PBEsol gives V6TeSe in R-3 a volume of 13.5 Å³/atom.